Simulation summary

Sc3Pt2AuSnSb2 in P3m1, #156
functional: DFT-r2SCAN
formation energy per atom: -1.15 eV per atom

AgGaTe2 in R3m, #160
functional: HSE06+D3
formation energy per atom: -0.13 eV per atom
experiment: AgGaTe2 (I-42d): formation enthalpy = -0.3633 eV/atom